According to r2SCAN meta-GGA, the point defect N_i (q = 0) in Pd9Au2Ag (P4/mmm) (24-atom simulation cell, with respect to the elemental phases) has a defect formation energy of 2.51 eV. At the r2SCAN meta-GGA level, the point defect V_Mg (q = 0) in MgYPd5P2 (P4/mmm) (36-atom simulation cell, with respect to the elemental phases) shows a defect formation energy of 2.88 eV. At the r²SCAN+rVV10 level, the point defect V_In (q = 0) in Ni8In2Bi (P4/mmm) (44-atom simulation cell, with respect to the elemental phases) shows a defect formation energy of 2.51 eV. According to PET-OMAD-S (machine-learned potential), the point defect V_Ta (q = 0) (site 3 of 4) in Ta15Ru (Pm-3m) (Ru-rich case, periodic cell with 32 atoms) has a defect formation energy of 3.13 eV. According to r²SCAN+D3(BJ), the point defect Ta_i (q = 0) in HfTaS2Te2 (P3m1) (24-atom simulation cell, with respect to the elemental phases) has a defect formation energy of 0.41 eV. According to vdW-DF-C09, the point defect V_Zn (q = 0) (12-fold site) in MgCu3Zn9 (P-1) (26-atom simulation cell, with respect to the elemental phases) (remark: doubtful: it includes the strain energy of another functional's geometry) has a defect formation energy of 1.23 eV. According to DFT (PBEsol), the point defect V_Zn (q = 0) (site 2 of 8) in MgCdZn8Te10 (P1) (40-atom simulation cell, with respect to the elemental phases) has a defect formation energy of 2.28 eV. At the HSE06 hybrid DFT level, a neutral C-on-B antisite in CaPt2B2C (I4/mmm) (30-atom cell, from the pure elements) (remark: doubtful: it includes the strain energy of another functional's geometry) shows a defect formation energy of 2.22 eV.